How well do first-principles methods describe BaSO3 (P21/m)?

Formation energy: calculated: a learned potential, on a structure that the potential relaxed and DFT didn't, by a learned potential, on a structure that it relaxed and DFT didn't -2.486 eV/atom | expt.: -282.5 kcal/mol, or -2.45 eV/atom (formation enthalpy, 298 K); -281.9 kcal/mol, or -2.445 eV/atom (formation enthalpy, 298 K); -282.6 kcal/mol, or -2.451 eV/atom (formation enthalpy, 298 K); -1182.6 kJ/mol, or -2.4514 eV/atom (formation enthalpy, monoclinic, 298.15 K)